Calculated properties

Calculations on a loss peak (mostly the O-H stretch of OH bonded to Ga) in the infrared difference spectrum (after less before, reacting groups only, field normal to the surface, 20 cm-1 line width) of the step O-H* + SiMe3(NMe2) → O-SiMe3* + HNMe2 on GaAs(110) surface with each top-layer Ga capped by one OH and each top-layer As by one H (cell area 1.4 nm²) with r2SCAN+rVV10 (remark: the product may have lower forms) yield a harmonic wavenumber of 3785 cm-1.
Calculations on gaseous SbMe2(NiPr2) (name: (diisopropylamido)dimethylantimony) with ωB97X-D3(BJ) yield a zero-point energy of 7.322 eV.